Calculated properties

Task: estimate the rev-vdW-DF2 result for Ti5P3 in Pnma.
Answer: nearest P–Ti separation 2.380 Å and minimum Ti-Ti distance 2.732 Å

Q: What does rev-vdW-DF2 give for Ti2P in P-62m?
A: The nearest P–Ti separation is 2.422 Å and the minimum Ti-Ti distance is 2.828 Å.